r²SCAN+D3(BJ) run on K2SCl6 (C2/m) (remark: doubtful) finished: electron effective mass = 0.50 m_0
MACE-MPA-0 (machine-learned potential) run on SrLiP (P-6m2), Bi substituting for Sr (Bi_Sr), on 1 of 8 sublattice sites finished: ΔE_sub = 2.08 eV
PET-OMAD-S (machine-learned potential) run on LaSc5Al4 (P4/mmm) finished: bulk modulus B_0 = 61 GPa
HSE06 run on HfCu2Se2Te (C2/m) finished: formation energy = -0.83 eV/atom
r²SCAN+rVV10 run on NiLa3Si3 (Imm2), (0 1 0) face, film thickness 8.7 Å finished: surface energy γ = 1.51 J/m2
HISS run on Mo2V5, (100) surface slab, thickness ≈ 9 Å, indexed as {332} in the underlying cubic cell, Ta substituted for the outermost V finished: work function = 3.58 eV
HSE06 run on CuCo2Sc4 (R-3m), (0001) face, film thickness 14.1 Å finished: N(E) within ~0.2 eV of E_F = 0.578 states/eV per atom
HSE06 run on Ga2In3Te5 (I4/mmm), (1 1 0) face, film thickness 9.1 Å (remark: doubtful: it includes the strain energy of another functional's geometry) finished: surface energy γ = 0.21 J/m2
PET-OMat-S (machine-learned potential) run on SrMg2Cu2Sn2 (R-3m), Ag substituting for Mg, 1 in 8 finished: ΔE_sub = 0.18 eV
rev-vdW-DF2 run on Pd8GaTe2 (P-1), (100) surface, 8.1 Å film (remark: doubtful: the cells may differ in a second way, such as a distortion that only some of them made, so their differences needn't come from the stated change) finished: work function = 4.79 eV
r2SCAN run on AlIr7 (Fm-3m), Hg substituting for Al (Hg_Al), on 1 of 4 sublattice sites finished: N(E) within ~0.4 eV of E_F = 0.747 states/eV per atom
rVV10 run on V2Sn2PtSe10 (Cm), 2D sheet, 1 monolayer (remark: not the ground state; doubtful) finished: N(E) within ~0.2 eV of E_F = 0.375 states/eV per atom, spin polarization ratio near the Fermi energy = 22.22 %, max. atomic spin moment m_s = 1.144 μB
r2SCAN run on Pd8NbTa3 (Immm) finished: calculated density = 13.01 g/cm3, mean nearest-neighbour (NN) spacing = 2.736 angstrom, a-axis length = 4.748 angstrom, unit-cell parameter b = 8.418 angstrom, lattice parameter c = 9.496 angstrom, mean separation ⟨d⟩ between tantalum and its 10 closest neighbors = 2.759 angstrom
GAM run on Ru2PtCuAl2 (P4/mmm) finished: N(E) within ~0.2 eV of E_F = 0.971 states/eV per atom
PBEsol run on V2Nb2C3 (C2/m) finished: lowest zone-centre optic mode frequency (negative when imaginary) = 194.6 cm-1
r2SCAN run on Pd3Pt12Ru (P4/mmm), Ga substituting for Pt (Ga_Pt) (site 3 of 5), on 1 of 24 sublattice sites finished: ΔE_sub = -1.66 eV
HSE06 run on AgSr2O2Br (R-3m), (11-20) face, film thickness 8.0 Å finished: theoretical lowest direct band-gap energy E_dir = 3.417 eV
PBEsol run on PdRhO2 (R-3m), (10-10) face, film thickness 5.2 Å finished: work function = 5.11 eV
HSE06 run on BaIrO3 (P63mc), (10-10) surface, 19.8 Å film finished: work function = 3.44 eV
PBEsol run on lithium metazirconate (Cmmm), (1 0 0) face, film thickness 10.5 Å finished: E_vac − E_CBM = 2.46 eV
SCAN+rVV10 run on SnGeSi10 (Pmm2), Co substituting for Si (Co_Si) (site 7 of 10), on 1 of 20 sublattice sites (remark: doubtful: it includes the strain energy of another functional's geometry) finished: ΔE_sub = 1.84 eV
EV93 run on VPd5Cu4 (P4/mmm), (101) surface, 11.8 Å film (remark: doubtful) finished: work function = 3.98 eV
PBEsol run on Ga2Fe3 (R-3m), Sn substituting for Ga (Sn_Ga), on 1 of 14 sublattice sites finished: N(E) within ~0.4 eV of E_F = 0.690 states/eV per atom, spin polarization ratio near the Fermi energy = -30.05 %, cell spin magnetic moment = 43.07 μB, max. atomic spin moment m_s = 2.303 μB
HSE06 run on LuY7AsP3Te4 (C2), mid pair (remark: doubtful: it includes the strain energy of another functional's geometry) finished: defect pairing energy (negative when pairing is favourable) = -0.005 eV